DFT results

tetragonal Pt3Ge(112) on cubic SiGe(110) by r2SCAN+rVV10 => shortest distance across 2.29 Å, interface dipole 0.35 eV
rhombohedral LaCuO3(10-14) on cubic SiC2N4(110) by r2SCAN+rVV10 => shortest distance across 1.60 Å, interface dipole 0.01 eV
tetragonal Nb5Se4(100) on orthorhombic Sb2S3(100) by r2SCAN+rVV10 => shortest distance across 2.47 Å, interface dipole -0.49 eV
C15 YNi2(111) on tetragonal BaO2(110) by r2SCAN+rVV10 => shortest distance across 1.75 Å, interface dipole 2.52 eV
tetragonal NbP(103) on fluorite CaF2(111) by r2SCAN+rVV10 => shortest distance across 2.10 Å, interface dipole 1.26 eV
orthorhombic Cu3Sn(001) on β-TeO3(11-20) by r2SCAN+rVV10 => shortest distance across 1.94 Å, interface dipole -2.12 eV
Pnma Ni3B(011) on Pca21 ZrO2(100) by r2SCAN+rVV10 => shortest distance across 1.90 Å, interface dipole 0.25 eV
P-3m1 Sc2C(10-10) on P2/c GdTaO4(001) by r2SCAN+rVV10 => shortest distance across 2.03 Å, interface dipole -0.69 eV
cubic YMg(100) on cubic IrP3(100) by r2SCAN+rVV10 => shortest distance across 2.55 Å, interface dipole -2.37 eV
C15 HfMo2(100) on pyrochlore Gd2Ti2O7(100) by r2SCAN+rVV10 => shortest distance across 2.03 Å, interface dipole 1.00 eV
L12 Ni3Si(110) on rhombohedral CuGaO2(01-12) by r2SCAN+rVV10 => shortest distance across 2.00 Å, interface dipole -0.07 eV
D0a TaNi3(010) on cubic Li2S(111) by r2SCAN+rVV10 => shortest distance across 2.26 Å, interface dipole 2.82 eV
monoclinic Sr2Ru3O10(110) on rock-salt NaI(100) by r2SCAN+rVV10 => shortest distance across 2.27 Å, interface dipole 0.38 eV
orthorhombic ZrGe2(001) on orthorhombic FeP2(001) by r2SCAN+rVV10 => shortest distance across 2.30 Å, interface dipole -0.74 eV
orthorhombic FeP2(101) on orthorhombic Au2O3(110) by r2SCAN+rVV10 => shortest distance across 1.53 Å, interface dipole -1.03 eV
hexagonal NbN(10-11) on orthorhombic Sb2Se3(100) by r2SCAN+rVV10 => shortest distance across 2.39 Å, interface dipole -0.53 eV
hexagonal C(0001) on orthorhombic InOF(100) by r2SCAN+rVV10 => shortest distance across 2.67 Å, interface dipole -1.92 eV
P63/mcm Ti5Si3(0001) on Fm-3m CeO2(111) by r2SCAN+rVV10 => shortest distance across 1.82 Å, interface dipole -1.42 eV
hexagonal Hf5Si3(0001) on fluorite CaF2(111) by r2SCAN+rVV10 => shortest distance across 2.16 Å, interface dipole 1.28 eV
bcc W(100) on tetragonal Y2Ge2O7(001) by r2SCAN+rVV10 => shortest distance across 1.83 Å
δ-Ni2Si(100) on monoclinic Y2SiO5(20-1) by r2SCAN+rVV10 => shortest distance across 1.73 Å, interface dipole 1.60 eV
I4/mmm NbGa3(101) on P4/nmm LaOF(101) by r2SCAN+rVV10 => shortest distance across 1.96 Å, interface dipole 1.55 eV
P63/mmc Ti2AlC(0001) on P-4m2 CdZnTe2(100) [zincblende (110)] by r2SCAN+rVV10 => shortest distance across 2.68 Å, interface dipole 0.65 eV
tetragonal ZrSiS(001) on triclinic In4Sn3O12(001) by r2SCAN+rVV10 => shortest distance across 2.12 Å, interface dipole -0.55 eV
cubic NiAl(110) on trigonal BaZnO2(01-12) by r2SCAN+rVV10 => shortest distance across 1.81 Å, interface dipole 2.09 eV
Pm-3m ScAl3(100) on Fm-3m Mg2Sn(111) by r2SCAN+rVV10 => shortest distance across 2.70 Å, interface dipole 0.49 eV
hexagonal LaCu2(10-10) on cubic InSb(110) by r2SCAN+rVV10 => shortest distance across 2.50 Å, interface dipole -0.08 eV
fcc Ag(111) on orthorhombic Sr2Sn(100) by r2SCAN+rVV10 => shortest distance across 2.78 Å, interface dipole 2.45 eV
δ-Ni2Si(001) on orthorhombic SrCaSi(100) by r2SCAN+rVV10 => shortest distance across 2.31 Å, interface dipole 2.74 eV
cubic Pd3Sn(100) on orthorhombic In4Se3(010) by r2SCAN+rVV10 => shortest distance across 2.54 Å, interface dipole 0.75 eV
R-3m NaInS2(10-14) on Fd-3m C(100) by r2SCAN+rVV10 => shortest distance across 1.71 Å
hexagonal Ti(0001) on β-Ba2TiO4(10-1) by r2SCAN+rVV10 => shortest distance across 1.98 Å, interface dipole 3.05 eV